First-principles data

We ran Boltzmann transport with scattering in proportion to the density of states (r²SCAN's bands fitted to HSE06's, with spin-orbit coupling) on FeSi-type RuSi in P2_13 and found that its Seebeck coefficient without doping at 600 K, with scattering in proportion to the density of states is 367 μV/K, its Seebeck coefficient with 10²¹ electrons per cm³ at 600 K, with scattering in proportion to the density of states is -241 μV/K and its Seebeck coefficient with 10²¹ holes per cm³ at 600 K, with scattering in proportion to the density of states is 123 μV/K.